Computed values

Compound, Case, Method, Remark, Result
clean W(100), "one impact of a neutral 15 eV He atom, incident along the normal, on a line that passes 1.45 Å from W at the top and 1.35 Å from W 1.5 Å below the top, slab at 0 K, depths below the host's highest atom, negative above it", r²SCAN molecular dynamics, "one trajectory, not a mean", kinetic energy of the impinging particle at a simulation time of 243.2 fs 0.64 eV
"Si(100)-(2×1), with one Cl on each dimer atom", "one impact of a neutral 5 eV H atom, incident along the normal, on a line that passes 1.91 Å from Si 1.2 Å below the top and 0.14 Å from Si 2.5 Å below the top, slab at 0 K, depths below the host's highest atom, negative above it", r²SCAN molecular dynamics, "one trajectory, not a mean", kinetic energy of the impinging particle at a simulation time of 40.2 fs 4.13 eV
bare Pt(111), "one impact of a neutral 14.3 eV Xe atom, incident at 45° from the normal, on a line that passes 1.40 Å from Pt at the top and 1.12 Å from Pt at the top, slab at 0 K, depths below the host's highest atom, negative above it", r²SCAN molecular dynamics, "one trajectory, not a mean", kinetic energy of the impinging particle at a simulation time of 1.3 fs 14.36 eV; kinetic energy of the impinging particle at a simulation time of 16.5 fs 14.40 eV; kinetic energy of the impinging particle at a simulation time of 30.6 fs 14.41 eV; kinetic energy of the impinging particle at a simulation time of 44.8 fs 14.28 eV; kinetic energy of the impinging particle at a simulation time of 59 fs 13.77 eV; kinetic energy of the impinging particle at a simulation time of 73.7 fs 12.33 eV